Computed values

Q: What does rev-vdW-DF2 give for the reaction WF3* → WF2* + F* on Si-terminated tetragonal WSi2(112) (remark: this method missed its lab check; further bonds break past the saddle)?
A: The intrinsic activation energy of the surface step, from the adsorbed reactant is 0.03 eV.

Task: estimate the rev-vdW-DF2 result for breakdown of CCHCH(O)CHCCC already adsorbed on ruthenium (101̄1) into CCHCH(O)CHCC* and adsorbed C (remark: this method missed its lab check).
Answer: intrinsic activation energy of the surface step, from the adsorbed reactant 1.38 eV

Task: estimate the r2SCAN+rVV10//rev-vdW-DF2 result for the reaction AlH2(Cp)* → AlH2* + (Cp)* on Al/Sc-terminated Al3Sc(111) (remark: the same calculation in rev-vdW-DF2 missed its lab check).
Answer: intrinsic activation energy of the surface step, from the adsorbed reactant 0.19 eV and transition-state level on the energy profile, with the gas-phase reactant as zero -1.68 eV

Task: estimate the r2SCAN+rVV10//rev-vdW-DF2 result for dissociation of adsorbed cyclo[CCCH₂CH₂CHCHCHCH₂] into cyclo[CCCH₂CHCHCHCHCH₂]* and H* on Al/Ir-terminated IrAl(110) (remark: the same calculation in rev-vdW-DF2 missed its lab check).
Answer: intrinsic activation energy of the surface step, from the adsorbed reactant 0.82 eV

Task: estimate the rev-vdW-DF2 result for the H-transfer step from adsorbed IrH(PF₃) to the Ir(111) surface, IrH(PF₃)* → Ir(PF₃)* + H* (remark: this method missed its lab check).
Answer: intrinsic activation energy of the surface step, from the adsorbed reactant 0.31 eV

Task: estimate the rev-vdW-DF2 result for the dissociation of adsorbed Al(CH₃CH(CH₂)CH₃)(CH₂CHCH₂) into adsorbed Al(CH₂CHCH₂) and adsorbed CH₃CH(CH₂)CH₃ on Al/Rh-terminated RhAl(110) (remark: this method missed its lab check).
Answer: intrinsic activation energy of the surface step, from the adsorbed reactant 0.85 eV

Q: What does r2SCAN+rVV10//rev-vdW-DF2 give for SiCl₂F₂_ads → SiCl₂F_ads + F_ads on silicon-terminated Mo₃Si(110) (remark: the same calculation in rev-vdW-DF2 missed its lab check; DFT didn't follow the whole path)?
A: The intrinsic activation energy of the surface step, from the adsorbed reactant is 0.34 eV and the transition-state level on the energy profile, with the gas-phase reactant as zero is -0.05 eV.

Q: What does RPBE//rev-vdW-DF2 give for the H-transfer step from adsorbed CH₃C(O)₂CHC(CH₂)O to the Mo(110) surface, CH₃C(O)₂CHC(CH₂)O* → CH₃C(O)₂CHC(CH)O* + H*?
A: The intrinsic activation energy of the surface step, from the adsorbed reactant is 0.77 eV.

Task: estimate the r2SCAN+rVV10//rev-vdW-DF2 result for OSiO* → SiO* + O* on the Si-terminated tetragonal MoSi₂(112) surface (remark: the same calculation in rev-vdW-DF2 missed its lab check; the surface itself rearranges).
Answer: intrinsic activation energy of the surface step, from the adsorbed reactant 1.30 eV

Task: estimate the r2SCAN+rVV10//rev-vdW-DF2 result for the reaction Co(Cp)* → Co(cyclo[CCHCHCHCH])* + H* on Si-terminated CoSi2(111) precovered with 2.0 Co(Cp) per nm² (cell cross-section 1.49 nm^2) (remark: the same calculation in rev-vdW-DF2 missed its lab check on clean surfaces' barriers; only an estimate, as no saddle converged).
Answer: intrinsic activation energy of the surface step, from the adsorbed reactant 2.00 eV and activation barrier for the back reaction starting from separately adsorbed products 1.72 eV

Q: What does r2SCAN+rVV10//rev-vdW-DF2 give for the H-transfer step from adsorbed CH₃C(O)CHO to the Cu(111) surface, CH₃C(O)CHO* → CH₃C(O)CO* + H* (remark: the same calculation in rev-vdW-DF2 missed its lab check)?
A: The intrinsic activation energy of the surface step, from the adsorbed reactant is 1.13 eV and the transition-state level on the energy profile, with the gas-phase reactant as zero is -0.54 eV.

Q: What does r2SCAN+rVV10//rev-vdW-DF2 give for the reaction TiN* → Ti* + N* on N/Ti-terminated TiN(100) (remark: the same calculation in rev-vdW-DF2 missed its lab check)?
A: The intrinsic activation energy of the surface step, from the adsorbed reactant is 3.18 eV.

Q: What does RPBE//rev-vdW-DF2 give for the RhCl(CO)₂* fragmentation step giving RhCl(CO)* + CO* on an Rh(111) slab?
A: The intrinsic activation energy of the surface step, from the adsorbed reactant is 0.26 eV and the transition-state level on the energy profile, with the gas-phase reactant as zero is -1.66 eV.

Q: What does optB88-vdW//rev-vdW-DF2 give for the reaction C2H4* → 2 CH2* on Al-terminated θ-CuAl2(001) (remark: the same calculation in rev-vdW-DF2 missed its lab check; the surface itself rearranges)?
A: The intrinsic activation energy of the surface step, from the adsorbed reactant is 1.67 eV and the transition-state level on the energy profile, with the gas-phase reactant as zero is 0.43 eV.

Task: estimate the rev-vdW-DF2 result for TaI₂_ads → TaI_ads + I_ads on silicon-terminated TaSi₂(101̄2) (remark: this method missed its lab check; the surface itself rearranges).
Answer: intrinsic activation energy of the surface step, from the adsorbed reactant 0.27 eV

Task: estimate the optB88-vdW//rev-vdW-DF2 result for the surface dissociation step CH₃CNHCH₃* + * → CH₃CNHCH₂* + H* on Ni/Si-terminated NiSi(111) (remark: the same calculation in rev-vdW-DF2 missed its lab check).
Answer: intrinsic activation energy of the surface step, from the adsorbed reactant 1.70 eV

Task: estimate the optB88-vdW//rev-vdW-DF2 result for the reaction CCC* → C2* + C* on Al/Ni-terminated NiAl(110) (remark: the same calculation in rev-vdW-DF2 missed its lab check).
Answer: intrinsic activation energy of the surface step, from the adsorbed reactant 1.22 eV

Q: What does RPBE//rev-vdW-DF2 give for the Al–Cl scission step Al(CH₃CH(CH₂)CH₃)Cl(a) → Al(CH₃CH(CH₂)CH₃)(a) + Cl(a) on the γ-TiAl(110) slab with Al termination?
A: The intrinsic activation energy of the surface step, from the adsorbed reactant is 0.16 eV.

Q: What does optB88-vdW//rev-vdW-DF2 give for decomposition of surface-bound SiClN(CH₃)₂ to N(CH₃)₂* and SiCl* on Ru/Si-terminated CsCl-type RuSi (110) (remark: the same calculation in rev-vdW-DF2 missed its lab check)?
A: The intrinsic activation energy of the surface step, from the adsorbed reactant is 1.03 eV.

Q: What does rev-vdW-DF2 give for the CHCOH* fragmentation step giving COH* + CH* on an Ni(111) slab (remark: this method missed its lab check)?
A: The intrinsic activation energy of the surface step, from the adsorbed reactant is 0.96 eV and the transition-state level on the energy profile, with the gas-phase reactant as zero is -2.33 eV.

Task: estimate the optB88-vdW//rev-vdW-DF2 result for the elementary step SiI₂CH₃(ad) → CH₃(ad) + SiI₂(ad) on TiSi(210) terminated by Si atoms (axis order b < c < a) (remark: the same calculation in rev-vdW-DF2 missed its lab check; further bonds break past the saddle).
Answer: intrinsic activation energy of the surface step, from the adsorbed reactant 1.82 eV

Task: estimate the r2SCAN+rVV10//rev-vdW-DF2 result for SiHF(a) → SiH(a) + F(a) on the Si-terminated (111) face of TiSi₂, Strukturbericht C54 (remark: the same calculation in rev-vdW-DF2 missed its lab check; the surface itself rearranges).
Answer: intrinsic activation energy of the surface step, from the adsorbed reactant 0.93 eV

Q: What does rev-vdW-DF2 give for the reaction HCN* → CN* + H* on Al/Co-terminated CoAl(110) (remark: this method missed its lab check)?
A: The intrinsic activation energy of the surface step, from the adsorbed reactant is 0.97 eV and the transition-state level on the energy profile, with the gas-phase reactant as zero is -1.32 eV.

Q: What does optB88-vdW//rev-vdW-DF2 give for the H-transfer step from adsorbed SiHOH to the W(110) surface, SiHOH* → SiOH* + H* (remark: the same calculation in rev-vdW-DF2 missed its lab check)?
A: The intrinsic activation energy of the surface step, from the adsorbed reactant is 0.05 eV.

Task: estimate the optB88-vdW//rev-vdW-DF2 result for the reaction CHCHC* → CHC* + CH* on Si-terminated PtSi(011) (axes b < a < c) (remark: the same calculation in rev-vdW-DF2 missed its lab check).
Answer: intrinsic activation energy of the surface step, from the adsorbed reactant 2.01 eV

Q: What does rev-vdW-DF2 give for the reaction SiBrI* → SiI* + Br* on Si-terminated NbSi2(10-12) (remark: this method missed its lab check)?
A: The intrinsic activation energy of the surface step, from the adsorbed reactant is 0.14 eV.